DFT results

DD-RSH-CAM run on rutile GeO2 (P42/mnm), Be on Ge's site finished: distance from the Be atom to its nearest neighbour, O (charge 0) = 1.58 Å, displacement of the Be atom from the lattice site (charge 0) = 0.82 Å, distance from the Be atom to its nearest neighbour, O (charge -2) = 1.86 Å, displacement of the Be atom from the lattice site (charge -2) = 0.03 Å
DD-RSH-CAM run on alpha-Ga2O3 (R-3c), Be on Ga's site finished: distance from the Be atom to its nearest neighbour, O (charge +3) = 1.55 Å, displacement of the Be atom from the lattice site (charge +3) = 0.86 Å, distance from the Be atom to its nearest neighbour, O (charge +2) = 1.62 Å, displacement of the Be atom from the lattice site (charge +2) = 0.57 Å, distance from the Be atom to its nearest neighbour, O (charge +1) = 1.63 Å, displacement of the Be atom from the lattice site (charge +1) = 0.55 Å
DD-RSH-CAM run on rhombohedral lead zirconate titanate 50/50 (R3m), beryllium incorporated on the titanium sublattice (Be_Ti) finished: distance from the Be atom to its nearest neighbour, O (charge 0) = 1.55 Å, displacement of the Be atom from the lattice site (charge 0) = 0.95 Å, distance from the Be atom to its nearest neighbour, O (charge -2) = 1.57 Å, displacement of the Be atom from the lattice site (charge -2) = 0.90 Å